First-principles data

formula	system	theory	remark	result
aqueous In-N scission with H3PO4 as the etching species (InCl2(H2O)-NHIn(OH)2(H2O) cluster for InN)	3 further explicit waters, etchant at 1 mol/L, an alternative to the lowest path found, a path on which the metal first binds the new group	ωB97M-V/C-PCM//B3LYP-D4	this method missed its lab check; the metal has fewer neighbors than in many solids, so may react far more easily than its film; the metal may hold too few waters; ωB97M-V's barriers on metals are below measured ones; forms with a further bridge, which can be much lower, were left out	ΔG‡(25 °C, largest rise from reactants or any earlier minimum) 71.8 kJ/mol
aqueous oxidation of the Si-B bond of SiH2(OH)-BH3⁻ (a cluster model of boron-doped silicon) by ClO⁻	3 further explicit waters, etchant at 1 mol/L, one-step oxidation	LC-ωPBE-D3(BJ)/SMD//B3LYP-D4	this method missed its lab check; continuum solvation is poor at so high a charge; only the oxidant's O transfer was searched, and its Cl transfer may be much faster	ΔG‡(25 °C, largest rise from reactants or any earlier minimum) 100.7 kJ/mol; log10 of the per-bond transition state theory rate in s⁻¹ at 25 °C in 1 M etchant -4.8
OH⁻-induced splitting of Si(OH)3-OSiH3 (SiO2 model cluster) at its Si–O bond under aqueous conditions	6 further explicit waters, etchant at 1 mol/L, associative path	PBE0-D3(BJ)/SMD//B3LYP-D4	this method missed its lab check	ΔG‡(25 °C, largest rise from reactants or any earlier minimum) 60.1 kJ/mol; log10 of the per-bond transition state theory rate in s⁻¹ at 25 °C in 1 M etchant 2.3
the aqueous cleavage of the Si-N bond of Si(NH2)2(OH)-NHSiH3 (a cluster model of silicon nitride) by H3PO4	2 further explicit waters, etchant at 1 mol/L, a second alternative to the lowest path found, associative path	PBE0-D3(BJ)/SMD//B3LYP-D4	this method missed its lab check; rough, as a constrained structure stands in for a saddle; ωB97M-V's Si-N barriers are far below those from measured etch rates	ΔG‡(25 °C, largest rise from reactants or any earlier minimum) 53.4 kJ/mol
aqueous acid attack by H3O⁺ on cluster-modeled SnO2 (Sn(OH)F2-OSn(OH)3) with hydrolytic Sn-O bond rupture	3 further explicit waters, etchant at 1 mol/L, hydrolysis	LC-ωPBE-D3(BJ)/SMD//B3LYP-D4	this method missed its lab check; the metal has fewer neighbors than in many solids, so may react far more easily than its film; the metal may hold too few waters; ωB97M-V's barriers on metals are below measured ones; forms with a further bridge, which can be much lower, were left out	ΔG‡(25 °C, largest rise from reactants or any earlier minimum) 62.2 kJ/mol; log10 of the per-bond transition state theory rate in s⁻¹ at 25 °C in 1 M etchant 1.9
Si-Si oxidation in the SiH2F-SiH3 silicon cluster model by H2SO5(aq)	3 further explicit waters, etchant at 1 mol/L, its parts already together, multistep oxidation	ωB97M-V/C-PCM//B3LYP-D4	this method missed its lab check	ΔG‡(25 °C, largest rise from reactants or any earlier minimum) 103.6 kJ/mol; lg(k/s⁻¹) per bond from Eyring theory at 25 °C and c(preassociated etchant) = 1 mol/L -5.4
reaction of neutral HF with SiF3-CH2OH in water that breaks the Si-C bond (cluster model of an as-made or post-plasma low-k film)	3 further explicit waters, etchant at 1 mol/L, an alternative to the lowest path found, associative path	ωB97M-V/SMD//B3LYP-D4	this method missed its lab check	ΔG‡(25 °C, largest rise from reactants or any earlier minimum) 128.6 kJ/mol
HF-induced splitting of the Si–N bond in a water-solvated silicon nitride cluster (Si(OH)3-NH2)	6 further explicit waters, etchant at 1 mol/L, associative path	LC-ωPBE-D3(BJ)/SMD//B3LYP-D4	this method missed its lab check; ωB97M-V's Si-N barriers are far below those from measured etch rates	ΔG‡(25 °C, largest rise from reactants or any earlier minimum) 33.5 kJ/mol; log10 of the per-bond transition state theory rate in s⁻¹ at 25 °C in 1 M etchant 6.9
aqueous H3PO4 etch step on SiN_x (cage cluster Si4(NH)6, Si-N bond broken at corner Si(OH)-NH, other corners H-passivated)	3 further explicit waters, etchant at 1 mol/L, associative path	LC-ωPBE-D3(BJ)/SMD//B3LYP-D4	this method missed its lab check; ωB97M-V's Si-N barriers are far below those from measured etch rates	ΔG‡(25 °C, largest rise from reactants or any earlier minimum) 15.1 kJ/mol; log10 of the per-bond transition state theory rate in s⁻¹ at 25 °C in 1 M etchant 10.1
oxidative reaction of CH3C(O)OOH with the Si–H bond of SiH2(SiH3)–H (a molecular model of silicon) in aqueous medium	3 further explicit waters, etchant at 1 mol/L, an alternative to the lowest path found, multistep oxidation	PBE0-D3(BJ)/SMD//B3LYP-D4	this method missed its lab check	ΔG‡(25 °C, largest rise from reactants or any earlier minimum) 126.7 kJ/mol
aqueous Nb-O scission with HCl as the etching species (NbO(OH)2-ONbO(OH)2 cluster for Nb2O5)	3 further explicit waters, etchant at 1 mol/L, its parts already together, a path on which the metal first binds the new group	ωB97M-V/C-PCM//B3LYP-D4	this method missed its lab check; the metal has fewer neighbors than in many solids, so may react far more easily than its film; the metal may hold too few waters; ωB97M-V's barriers on metals are below measured ones; forms with a further bridge, which can be much lower, were left out	ΔG‡(25 °C, largest rise from reactants or any earlier minimum) 41.8 kJ/mol; lg(k/s⁻¹) per bond from Eyring theory at 25 °C and c(preassociated etchant) = 1 mol/L 5.5
aqueous Al-As scission with HBr as the etching species (AlCl2(H2O)-AsH2 cluster for AlAs)	3 further explicit waters, etchant at 1 mol/L, its parts already together, an alternative to the lowest path found, a path on which the metal first binds the new group	ωB97M-V/SMD//B3LYP-D4	this method missed its lab check; the metal has fewer neighbors than in many solids, so may react far more easily than its film; the metal may hold too few waters; ωB97M-V's barriers on metals are below measured ones	ΔG‡(25 °C, largest rise from reactants or any earlier minimum) 47.2 kJ/mol